DFT results

Task: estimate the r²SCAN result for BaSrAg (space group No. 61).
Answer: mean Bader charge on barium atoms 0.93 e, mean Bader charge on strontium atoms 1.04 e and mean Bader charge on silver atoms -1.97 e

Task: estimate the r²SCAN result for Ce₃B₂N₄ (space group No. 71).
Answer: absolute value of eQV_zz/h at the nitrogen nucleus 0.871 MHz and highest N NQR frequency 0.780 MHz